First-principles data

At the HSE06 level, Mg₃Hg₃Se₅Te (P3m1) (remark: doubtful: the gap is so narrow that the bands may be inverted) shows a mean electron effective mass of 0.08 electron masses.
At the HISS+SOC level, GeSeS (P4/mbm) shows a theoretical band gap of 0.00 eV.
At the SCAN level, TeAsI (C2/m) (remark: doubtful: it includes the strain energy of another functional's geometry) shows an energy relative to the P3m1 structure of -0.28 meV/atom.
According to MACE-MPA-0 (machine-learned potential), calcium zirconate (CaZrO₃) (P4/mbm) has a lowest optical phonon at the zone centre (negative if imaginary) of -116.1 cm⁻¹.